Simulation summary

AlBN2 (space group Pmm2), at 2 GPa by rev-vdW-DF2 (remark: doubtful) => directional harmonic mean hole mass ⟨1/m_h*⟩⁻¹ 1.062 m_e
InBN2 (space group P3m1) by mBJ => directional harmonic mean hole mass ⟨1/m_h*⟩⁻¹ 0.578 m_e
tetragonal Mg4CdO5 (space group I4/mmm, no. 139) by PW91 => directional harmonic mean hole mass ⟨1/m_h*⟩⁻¹ 0.645 m_e
monoclinic In3AlN4 (space group Pm, no. 6), under biaxial strain of +3% in the (001) plane, other dimensions fixed by r²SCAN => directional harmonic mean hole mass ⟨1/m_h*⟩⁻¹ 0.225 m_e, strain energy 25.56 meV/atom, mean in-plane stress (negative in compression) 9.342 GPa
hexagonal MgY2S4 (space group P-6m2, no. 187) by MS2 => directional harmonic mean hole mass ⟨1/m_h*⟩⁻¹ 2.095 m_e
orthorhombic W2MoO9 (space group Cmmm, no. 65), -1.5% uniaxial strain parallel to [010] by vdW-DF2 (remark: doubtful: the gap is so narrow that the bands may be inverted) => directional harmonic mean hole mass ⟨1/m_h*⟩⁻¹ 1.946 m_e
tetragonal Pb2ZrHfO6 (space group P4/mmm, no. 123) by GGA-PBE (remark: doubtful) => directional harmonic mean hole mass ⟨1/m_h*⟩⁻¹ 1.661 m_e
trigonal AlInGa2O6 (space group P-3m1, no. 164), -0.5% equibiaxial strain in (0001) by GLLB-SC (remark: doubtful) => directional harmonic mean hole mass ⟨1/m_h*⟩⁻¹ 1.763 m_e
rhombohedral NaBiTi2O6 (space group R3, no. 146) by r²SCAN+rVV10 => directional harmonic mean hole mass ⟨1/m_h*⟩⁻¹ 2.402 m_e
monoclinic RbAu3S2 (space group C2/m, no. 12) by GGA-PBE (remark: doubtful) => directional harmonic mean hole mass ⟨1/m_h*⟩⁻¹ 1.522 m_e
tetragonal NaLi2CuTiSe4 (space group P-42m, no. 111) by GGA-PBE (remark: doubtful) => directional harmonic mean hole mass ⟨1/m_h*⟩⁻¹ 1.542 m_e
tetragonal SrCaTiSnO6 (space group I-4, no. 82), -1.5% equibiaxial strain in (100) by GGA-PBEsol (remark: doubtful) => directional harmonic mean hole mass ⟨1/m_h*⟩⁻¹ 1.971 m_e
rhombohedral CdZnTe2 (space group R3m, no. 160), +1% equibiaxial strain in (0001) by GGA-PBE => directional harmonic mean hole mass ⟨1/m_h*⟩⁻¹ 0.163 m_e, strain energy 1.377 meV/atom, mean in-plane stress (negative in compression) 0.685 GPa
monoclinic GaAl5P6 (space group Cm, no. 8), +3% equibiaxial strain in (100) by DFT-LDA => directional harmonic mean hole mass ⟨1/m_h*⟩⁻¹ 0.297 m_e
CuBiO2 (space group P3m1), at 4 GPa by GGA-PBE (remark: doubtful) => directional harmonic mean hole mass ⟨1/m_h*⟩⁻¹ 1.704 m_e
monoclinic NbS2Cl2 (space group C2/m, no. 12) by DFT-LDA => directional harmonic mean hole mass ⟨1/m_h*⟩⁻¹ 1.892 m_e
monoclinic Hf3ZrS6Se2 (space group Pm, no. 6) by r²SCAN+rVV10 => directional harmonic mean hole mass ⟨1/m_h*⟩⁻¹ 0.593 m_e
monoclinic ScAgI4 (space group P2/m, no. 10) by PBE+D3(BJ) => directional harmonic mean hole mass ⟨1/m_h*⟩⁻¹ 0.610 m_e, arithmetic mean of the Voigt and Reuss shear moduli 7.88 GPa, aggregate Young's modulus Y (VRH) 20.45 GPa, Poisson's ratio ν_H in the Hill approximation 0.297
Cd2BeSeTe2 (space group P3m1) by revPBE+D3(BJ) => directional harmonic mean hole mass ⟨1/m_h*⟩⁻¹ 0.267 m_e
rhombohedral Mg3CdSnSiO8 (space group R3m, no. 160) by GGA-PBEsol (remark: doubtful) => directional harmonic mean hole mass ⟨1/m_h*⟩⁻¹ 1.711 m_e
cubic SnS2 (space group Fd-3m, no. 227), +2.25% equibiaxial strain in (001) by GGA-PBE (remark: doubtful) => directional harmonic mean hole mass ⟨1/m_h*⟩⁻¹ 1.029 m_e
In4SeS3 (space group P1), +0.75% biaxial strain in the (001) plane by PBEsol+D3 => directional harmonic mean hole mass ⟨1/m_h*⟩⁻¹ 0.354 m_e
trigonal MoWSSe3 (space group P3m1, no. 156), -1.5% uniaxial strain parallel to [0001] by GLLB-SC => directional harmonic mean hole mass ⟨1/m_h*⟩⁻¹ 0.850 m_e
tetragonal BaO (space group P4/nmm, no. 129) by DFT-LDA (remark: doubtful) => directional harmonic mean hole mass ⟨1/m_h*⟩⁻¹ 1.536 m_e
Mg4SnSiO8 (space group P3m1), on the lattice of Mg4GeSiO8 by GGA-PBEsol (remark: doubtful) => directional harmonic mean hole mass ⟨1/m_h*⟩⁻¹ 3.410 m_e
cubic Pb2ScTaO6 by r²SCAN (remark: doubtful) => directional harmonic mean hole mass ⟨1/m_h*⟩⁻¹ 0.782 m_e
tetragonal AlNbO4 (space group P-4m2, no. 115) by revPBE (remark: doubtful) => directional harmonic mean hole mass ⟨1/m_h*⟩⁻¹ 1.084 m_e
tetragonal Ba2TiSnO6 (space group P4/mmm, no. 123), +2.4% uniaxial deformation along [001], cell otherwise fixed by GGA-PBE (remark: doubtful) => directional harmonic mean hole mass ⟨1/m_h*⟩⁻¹ 1.181 m_e
orthorhombic RbCaBr2I (space group Pmma, no. 51), +2.4% uniaxial strain parallel to [001] by GGA-PBE (remark: doubtful) => directional harmonic mean hole mass ⟨1/m_h*⟩⁻¹ 1.024 m_e
KSbO2 (space group R-3m) by GGA-PBE (remark: doubtful: the gap is so narrow that the bands may be inverted) => directional harmonic mean hole mass ⟨1/m_h*⟩⁻¹ 2.088 m_e
orthorhombic Hf3ZrO8 (space group Pmm2, no. 25), -1.6% equibiaxial strain in (100) by GGA-PBE (remark: doubtful) => directional harmonic mean hole mass ⟨1/m_h*⟩⁻¹ 1.753 m_e
tetragonal ZnHgI4 (space group P-4m2, no. 115) by LDA (VWN) => directional harmonic mean hole mass ⟨1/m_h*⟩⁻¹ 0.508 m_e